DFT results

With HSE06 (partly with r2SCAN force constants) + T-matrix, we obtain for a titanium-on-boron substitution in cubic BAs (neutral charge state, 1 unpaired electron, off-site Ti, resembling a vacancy–interstitial pair) (remark: not checked against measurements; leaves out scattering by the defect's spin or reorientation; rough, as its electronic state depends on the k-points) a resonant phonon-scattering frequency of 2.6 THz.
Calculations on the gas-phase ion-pair formation e⁻ + NCl2Br → NCl2⁺ + Br⁻ + e⁻ with ωB97M-V//ωB97X-D3(BJ) (remark: not checked against measurements) yield a thermochemical threshold energy at 0 K of 7.73 eV.